First-principles data

Task: estimate the LAK on r²SCAN geometries result for a Zn atom (bonded to 4 O; 3.11 Å from the defect) at an O vacancy holding one H (charge +1; as H on metal; the missing O was bonded to 2 Ga and 1 Zn; nearest metals Ga at 1.7 Å, Zn at 2.9 Å, Ga at 3.0 Å, Zn at 3.4 Å and Zn at 3.4 Å) in amorphous GaZnO_x (Ga/Zn = 1/2) (remark: such values missed their lab check; a learned potential made the glass).
Answer: C_Q(⁶⁷Zn) -18.5 MHz

Q: What does GGA-PBEsol give for Pca2₁ ZrO₂ ((011)-oriented film, +3% biaxial strain) (remark: not checked against measurements)?
A: The a lattice parameter is 5.415 Å, the cell parameter b is 5.062 Å and the cell length c is 5.099 Å.

Q: What does ωB97M-V/SMD//B3LYP-D4 with no outer waters give for the [Hf(C₄H₄O₆)(H₂O)₆]²⁺ complex in water (square antiprismatic, singlet, ligand bound by 1 alcohol O and 1 carboxyl O, protonated at alcohol O and carboxyl O; ligand, in any protonation state: L-tartrate)?
A: The Wiberg bond order from Hf to the ligand's alcohol O is 0.81, the Wiberg bond order of the Hf–O(carboxyl) bond is 0.51, the min. Hf–O(aqua) Wiberg bond order (WBO) is 0.34 and the maximum hafnium–water bond order (Wiberg) is 0.40.

Q: What does r²SCAN + Landauer transport give for the Ti-terminated rock-salt TiN(111) / L12 Al3Sc(111) junction (layers bottom-up, 4:1 surface cells, max. strain 1.8%, close-packed directions parallel) (remark: this method missed its lab check on sharp joins of pure metals; an idealized interface)?
A: The areal resistance is 3.35 fΩ m², the mean electron reflectivity (incidence from the lower TiN) is 83.7 %, the average reflection probability of electrons arriving from the overlying Al₃Sc is 60.7 % and the area-normalized Landauer conductance is 0.2155 ×10¹⁵ S/m².

Task: estimate the rev-vdW-DF2 result for CHNH on Mo(321).
Answer: shortest C–Mo bond length between adsorbate and surface 2.16 Å, shortest N–Mo bond length between adsorbate and surface 2.17 Å, C-H bond length of the adsorbed species 1.10 Å, C-N bond length of the adsorbed species 1.42 Å and N-H bond length of the adsorbed species 1.03 Å

Task: estimate the r²SCAN ΔSCF on r²SCAN+rVV10 geometries result for a C atom (bonded to N and 2 C; one of 2 alike) of intact adsorbed benzotriazole on Al₂O₃ (amorphous, 7.2 surface OH per nm²) (surface concentration Γ = 0.90 nm⁻²) (remark: not checked against measurements; one small patch, and a learned potential made the glass; the surface is metastable, as it has a lower form).
Answer: core-level C 1s binding-energy shift (relative to C bonded to N and 2 C in gaseous benzotriazole, 1.38, 1.40 and 1.41 Å from its heavy neighbours) 0.15 eV, initial-state part of the C 1s shift (relative to C bonded to N and 2 C in gaseous benzotriazole, 1.38, 1.40 and 1.41 Å from its heavy neighbours) 1.06 eV and final-state (screening) part of the C 1s shift (relative to C bonded to N and 2 C in gaseous benzotriazole, 1.38, 1.40 and 1.41 Å from its heavy neighbours) -0.91 eV

Q: What does ωB97M-V//ωB97X-D3(BJ) give for gaseous Y(OMe) (name: methoxoyttrium)?
A: The ground-state multiplicity is 1.

Q: What does LAK on r²SCAN geometries give for a Zn atom (bonded to 4 O; 3.15 Å from the defect) at interstitial H (charge -1; as H on metal; nearest metals Zn at 1.7 Å, Zn at 1.7 Å, Zn at 2.6 Å, In at 3.0 Å and Zn at 3.1 Å) in amorphous InZnO_x (In/Zn = 1/3) (remark: such values missed their lab check; a learned potential made the glass; usually not the lowest form at this charge; includes a lasting rearrangement of the glass)?
A: The C_Q(⁶⁷Zn) is -15.0 MHz.

Q: What does B3LYP-D4/C-PCM give for the second intermediate in the aqueous cleavage of the Si-O bond of Si(OH)2-O in the ring Si(OH)2O(SiH2O)4 (a cluster model of SiO2) by HF2⁻ (3 further explicit waters, etchant at 1 mol/L, associative path; at this point: adduct)?
A: The Si–O(leaving group) distance is 1.956 Å, the Si–F bond distance (new bond) is 1.685 Å and the entering group–reaction centre–leaving group bond angle is 177 degrees.

Q: What does r²SCAN give for an In atom (bonded to 6 O; 3.96 Å from the defect) at an O vacancy holding one H (charge -1; as H on metal; the missing O was bonded to 2 In and 1 Ga; nearest metals Ga at 2.0 Å, In at 2.7 Å, In at 3.0 Å, In at 3.1 Å and In at 3.4 Å) in amorphous indium gallium zinc oxide with an atomic ratio of In:Ga:Zn = 10:1:1 (remark: such values missed their lab check, which had only other elements; a learned potential made the glass; it may ionize in a larger cell; metals trap two of the electrons, and in HSE06 such forms are almost never as stable as charge +1; includes a lasting rearrangement of the glass)?
A: The ¹¹⁵In NMR quadrupolar coupling parameter C_Q is 157 MHz and the EFG asymmetry parameter η is 0.78.

Q: What does ωB97X-D3(BJ) give for the gas-phase addition WOCl4 + SiH4 → W(SiH3)(OH)Cl4 (remark: a species has a lower, rearranged form)?
A: The ΔS of reaction at 1 bar and 298 K is -141.9 J/(mol K) and the change in zero-point energy on reaction is 16.1 kJ mol⁻¹.

Task: estimate the rev-vdW-DF2 result for SiH3(NMe2) adsorbed on bare θ-TaN(0001), ending in Ta (intact molecule, surface coverage 1.12 nm^-2) (remark: the same calculation in r2SCAN+rVV10 missed its lab check; the surface is metastable, as it has a lower form; at best metastable, as a reacted form is lower in r2SCAN+rVV10).
Answer: E_ad (negative values indicate attraction to the surface) -3.51 eV